First-principles data

L12 VNi3 (Pm-3m) by r2SCAN -> total magnetic moment per atom 0.27 μB/atom
orthorhombic V3Mn6AlGa2 intermetallic (Immm) by LDA (remark: doubtful) -> total magnetic moment per atom 0.49 μB/atom
orthorhombic CoPtNi2 intermetallic (F222) by PBEsol -> total magnetic moment per atom 0.85 μB/atom
ε-tricobalt nitride, uniaxially strained by +1.5% along [0001] by rMGGAC -> total magnetic moment per atom 0.97 μB/atom
tetragonal calcium cobalt silicide (CaCo2Si2) (I4/mmm), lattice fixed to that of CaAg2Si2 by r2SCAN -> total magnetic moment per atom 0.30 μB/atom
tetragonal manganese zinc silicide (MnZnSi) (I4/mmm) by PBEsol+SOC (remark: doubtful) -> total magnetic moment per atom 0.13 μB/atom
tetragonal RuTiAl intermetallic (I4mm), sheared by +4.5% between the [110] and [001] axes by HSE06 -> total magnetic moment per atom 0.33 μB/atom
orthorhombic CoCuPt8 intermetallic (Cmmm) by LDA -> total magnetic moment per atom 0.26 μB/atom